At the vdW-DF-C09 level, the (10-10) face of CoIrLa6 (space group R-3) (film thickness 5.9 Å) (remark: doubtful: it includes the strain energy of another functional's geometry) shows a surface energy σ of 0.81 J/m^2.
According to hybrid DFT (HSE06), the (110) face of Ba2MgSr (space group P4mm) (film thickness 9.0 Å) has a calculated band-gap energy of 0.00 eV.